DFT results

intermetallic Y₃RhPd₂Sn₃ (#189) by mBEEF -> N(E) within ~0.2 eV of E_F 0.423 states/eV per atom
AuAg₂S₂ (gold silver sulfide) (#139), (1 0 1) slab, 7.2 Å slab by HSE06 hybrid DFT -> N(E) within ~0.2 eV of E_F 0.410 states/eV per atom